Computed values

Crystal & Symmetry & Theory & Formation energy [eV per atom] \\
\hline
LiInPBr & R3m, no. 160 & PBE+D3(BJ) & -0.74 \\